{"compound": "PtGeS", "space_group": "Pca21", "system": "at 300 K", "method": "r2SCAN meta-GGA", "lattice thermal conductivity along the a axis within a single 100 nm grain [W/(m K)]": 10, "lattice thermal conductivity κL of an individual 100 nm crystallite along the b axis [W/(m K)]": 7.9, "c-axis lattice thermal conductivity of a single 100 nm grain [W/(m K)]": 11}